Si3O5NH (Cm, no. 8) by HSE → calculated energy gap 6.46 eV
double perovskite Ba2CaIrO6 by HSE → calculated density 6.88 g/cm3, decomposition energy (negative if stable) -85 meV per atom
Y2Zr2O7 (Cm, no. 8) by r²SCAN → enthalpy of formation -3.80 eV/atom; vs expt.: Y2Zr2O7 (Fm-3m): formation enthalpy = -985.18 kcal/mol (298 K)
PtSnO (P21) by r2SCAN+rVV10 → net spin moment 0.00 μB per atom
V25O32 (P1, no. 1) by r2SCAN+U → mean atomic volume 10.4 Å^3/atom
Zn2TiTe4 (Cm, no. 8) by r2SCAN+rVV10 → net spin moment 0.00 μB per atom
AuMoN (P4mm, no. 99) by r²SCAN → calculated density 12.54 g/cm3, decomposition energy (negative if stable) 104 meV per atom, atomization energy per atom 4.87 eV/atom, N(EF) 0.36 per eV per atom
RbMn2AsTe (I4mm, no. 107) by r2SCAN+rVV10 → shear modulus G 19 GPa, Young's modulus 46 GPa
Ti3C (P42/mnm) by r²SCAN (remark: the magnetic order is undecided) → maximum atomic magnetic moment μ_max 0.14 Bohr magnetons, magnetization 0.13 T, spin polarization ratio at the Fermi energy (absolute value) 11 %, FM stabilisation energy against the most favourable competing order 3.7 meV per magnetic atom
Lu3TlC (Pm-3m) by r²SCAN → calculated density 11.49 g/cm3, atomization energy per atom 5.18 eV/atom, N(EF) 0.054 per eV per atom
Ru2Si2O9 (P1) by r2SCAN+rVV10 → net spin moment 0.00 μB per atom
(10-10)-oriented YAgO2 surface (P63/mmc, no. 194) by r²SCAN → specific surface energy 0.84 J/m²
V4PdGa3 (P-4m2, no. 115) by GGA-PBEsol → mean atomic volume 13.6 Å^3/atom
(10-10)-oriented Ti2CuBe3 surface (P63/mmc, no. 194) by r²SCAN → specific surface energy 2.16 J/m²
Cu4TaO4 (P2) by PET-MAD, harmonic, on a structure that the potential relaxed and DFT didn't → MLIP-predicted lowest ω_opt(Γ) (< 0 if imaginary) -46 1/cm, ω_max(Γ) (MLIP, no LO-TO splitting) 952 1/cm, phonon ω_min over cell-doubling q (ML potential, < 0 if imaginary) -46 1/cm, largest imaginary phonon frequency from a machine-learning potential (given as negative, 0 if none) -46 1/cm, maximum phonon frequency (machine-learning potential) 969 1/cm
Ca3TiO5 (P21/m, no. 11) by PET-MAD, harmonic, on a structure that the potential relaxed and DFT didn't → MLIP-predicted lowest ω_opt(Γ) (< 0 if imaginary) 83 1/cm, ω_max(Γ) (MLIP, no LO-TO splitting) 797 1/cm, phonon ω_min over cell-doubling q (ML potential, < 0 if imaginary) 47 1/cm, largest imaginary phonon frequency from a machine-learning potential (given as negative, 0 if none) 0 1/cm, maximum phonon frequency (machine-learning potential) 804 1/cm, ⟨ωph⟩ (ML potential) 334 1/cm
Tm2FeC4 (Ibam, no. 72) by r²SCAN (remark: 4f moments left out) → maximum atomic magnetic moment μ_max 0.48 Bohr magnetons, magnetization 0.00 T, spin polarization ratio at the Fermi energy (absolute value) 0.00 %, FM stabilisation energy against the most favourable competing order -6 meV per magnetic atom
Sr2LaY3Bi2Se12 (Pc, no. 7) by r²SCAN → mean atomic volume 28.8 Å^3/atom
AlTaSiO6 (I41md) by HSE → E (HSE06) 391 GPa, shear modulus (HSE06) 156 GPa, bulk modulus B 263 GPa
InCr2BS6 (P-1) by r2SCAN+rVV10 → calculated density 3.70 g/cm3, decomposition energy (negative if stable) 59 meV per atom, atomization energy per atom 4.27 eV/atom
VSn (P-1, no. 2) by r²SCAN → net spin moment 0.00 μB per atom
Cd2TeSe (P-4m2, no. 115) by r2SCAN+rVV10 → enthalpy of formation -0.61 eV/atom
pyrochlore Bi2Ru2O7 by r²SCAN → calculated density 8.82 g/cm3, decomposition energy (negative if stable) 8 meV per atom, atomization energy per atom 4.59 eV/atom, N(EF) 0.24 per eV per atom
Li4Cu5O10 (C2/m, no. 12) by r²SCAN → maximum atomic magnetic moment μ_max 0.30 Bohr magnetons, magnetization 0.00 T, FM stabilisation energy against the most favourable competing order -2 meV per magnetic atom
Nb2VSe8S (P21/m, no. 11) by r2SCAN+rVV10 → mean atomic volume 21.1 Å^3/atom
TaSiO4 (P321, no. 150) by r²SCAN → net spin moment 0.00 μB per atom
ScW2N5 (P-3, no. 147) by r²SCAN → enthalpy of formation -0.91 eV/atom
AlTaWO7 (P1, no. 1) by r2SCAN+rVV10 → enthalpy of formation -2.84 eV/atom
LiNi3O4 (I41, no. 80), element: Li by r2SCAN+U → mean Li–host binding energy 4.09 eV, average open-circuit voltage (OCV) for full lithium removal 4.09 V, Li-induced volumetric strain with respect to the empty framework 3.4 %, decomposition energy after full lithium extraction (negative if stable) 114 meV per atom, largest strain induced by complete lithium deinsertion 5.9 %
ScAlTiO5 (Pnma, no. 62) by PET-MAD, harmonic, on a structure that the potential relaxed and DFT didn't → MLIP-predicted lowest ω_opt(Γ) (< 0 if imaginary) 67 1/cm, ω_max(Γ) (MLIP, no LO-TO splitting) 898 1/cm, phonon ω_min over cell-doubling q (ML potential, < 0 if imaginary) 46 1/cm, largest imaginary phonon frequency from a machine-learning potential (given as negative, 0 if none) 0 1/cm, maximum phonon frequency (machine-learning potential) 928 1/cm, ⟨ωph⟩ (ML potential) 413 1/cm
Ti3H2Se3 (P-62m, no. 189) by r²SCAN → mean atomic volume 13.4 Å^3/atom
Mn5AgGe4 (R-3, no. 148) by r²SCAN → calculated density 7.34 g/cm3, decomposition energy (negative if stable) 63 meV per atom, atomization energy per atom 3.55 eV/atom, N(EF) 0.43 per eV per atom